Calculations on the gas-phase reaction SiH2(NHtBu)2 + NH3 → SiH(NH2)(NHtBu)2 + H2 with r2SCAN-D4//PBE0-D3(BJ) yield an enthalpy change of the reaction at 298 K of -58.7 kJ mol⁻¹.

With ωB97M-V//PBE0-D3(BJ), we obtain for the gas-phase reaction SiI3N(C(CH3)(NCH(CH3)2))(CH(CH3)2) → CH3CH(CH3)NC(CH3)NC(CH3)CH3 + SiHI3 (remark: not checked against measurements) a molar reaction enthalpy at 298 K of 172.0 kJ mol⁻¹.

With ωB97M-V//ωB97X-D3(BJ), we obtain for the gas-phase oxidative addition of H2O to Rh(CH2CHCH2)(CO)2 to form RhH(CH2CHCH2)(OH)(CO)2 (remark: this method missed its lab check on transition metals' reaction enthalpies; a species has a lower, rearranged form) a ΔH of reaction at 298 K of 100.2 kJ mol⁻¹, a reaction Gibbs free energy (T = 100 °C, p = 1 bar) of 157.3 kJ mol⁻¹, a reaction Gibbs free energy (T = 200 °C, p = 1 bar) of 172.3 kJ mol⁻¹, a reaction Gibbs free energy (T = 300 °C, p = 1 bar) of 187.2 kJ mol⁻¹ and a reaction Gibbs free energy (T = 400 °C, p = 1 bar) of 201.7 kJ mol⁻¹.

With ωB97M-V//ωB97X-D3(BJ), we obtain for the vapor-phase ligand metathesis of NbI5 with Zn(C2H5)2 giving Nb(C2H5)I4 and Zn(C2H5)I (remark: not checked against measurements) a ΔH of reaction at 298 K of -81.4 kJ mol⁻¹, a reaction Gibbs free energy (T = 100 °C, p = 1 bar) of -82.2 kJ mol⁻¹, a reaction Gibbs free energy (T = 200 °C, p = 1 bar) of -82.8 kJ mol⁻¹, a reaction Gibbs free energy (T = 300 °C, p = 1 bar) of -83.5 kJ mol⁻¹ and a reaction Gibbs free energy (T = 400 °C, p = 1 bar) of -84.2 kJ mol⁻¹.